Within DFT (r2SCAN), monoclinic AuSn₄SeS₂ (P2/m) is found to have an Au 5d projected DOS at the Fermi level (states/eV per Au atom) of 0.035, a Sn 5s projected DOS at the Fermi level (states/eV per Sn atom) of 0.047, a Sn 5p projected DOS at the Fermi level (states/eV per Sn atom) of 0.36, a Se 4p projected DOS at the Fermi level (states/eV per Se atom) of 0.096 and a S 3p projected DOS at the Fermi level (states/eV per S atom) of 0.15.
Within DFT (r2SCAN), orthorhombic Cu₂PtSn (Pmmn) is found to have a N(E_F) with SOC of 0.37 per eV per atom.
rhombohedral Hf₂Cu₂Be₁₅ (R3̄m) was studied in DFT (r2SCAN), where its resistivity × MFP, worst axis equals 16.8 ×10⁻¹⁶ Ω m².
Within DFT (r2SCAN), orthorhombic Ca₆PdPt₂ (Immm) is found to have a volume per atom of 28 Å³ per atom.
Within DFT (r2SCAN), monoclinic Cs₅RbF₆ (C2/m) is found to have an average Bader charge of Cs of 0.89 e, an average Bader charge of Rb of 0.89 e and an average Bader charge of F of -0.89 e.
tetragonal Co₄Ni₁₅Pd (P4/mmm) was studied in DFT (r2SCAN), where its palladium site moment equals 0.24 Bohr magnetons.
Within hybrid DFT (HSE06), trigonal ordered Rb₁.₅Na₀.₅MnCl₄ (P3̄m1) is found to have a magnitude of the largest Mn magnetic moment within atomic spheres of 4.28 Bohr magnetons.
monoclinic YSn₃S₆ (P2₁/m) was studied in DFT (r2SCAN), where its Sn–S nearest-neighbor distance equals 2.47 Å and its Y–S nearest-neighbor distance equals 2.79 Å.
monoclinic SrSbS₃ (C2/m) was studied in r²SCAN+rVV10, where its magnitude of e²qQ/h at the Sb site equals 250 MHz and its maximum antimony nuclear quadrupole resonance (NQR) frequency equals 72.6 MHz.
Within r²SCAN+U+rVV10 shifted to the HSE06 gap, Sn2VBr6 (P21/c) is found to have a refractive index n (λ → ∞) of 2.23, a high-frequency dielectric constant of 4.95, a real refractive index (589 nm) of 2.35, a birefringence Δn at long wavelengths of 0.030, a birefringence (λ = 589 nm) of 0.051 and a photon energy hν at the 1 per micron onset of direct absorption of 2.80 eV.
orthorhombic La₂Rh₃Si₅ (Ibam) was studied in DFT (r2SCAN), where its ω_p equals 2.54 eV, its v_F,rms equals 3.02 ×10⁵ m/s, its λ × ρ_0 equals 25.4 ×10⁻¹⁶ Ω m², its min. plasma freq. equals 2.11 eV, its largest principal plasma frequency equals 2.95 eV and its ρ × λ (best axis) equals 19.7 ×10⁻¹⁶ Ω m².
Within DFT (r2SCAN), cubic NiCu (Fd3̄m) is found to have a nickel site moment of 0.47 Bohr magnetons.